First-principles data

At the rev-vdW-DF2 level, atomic H adsorbed on Al/Ni-terminated NiAl(110) precovered with 1.2 iPr-dad per nm² (1.64 nm² cell, iPr-dad: 1,4-diisopropyl-1,4-diazabutadiene) shows a minimum adsorbate–surface H–Ni distance of 1.69 Å.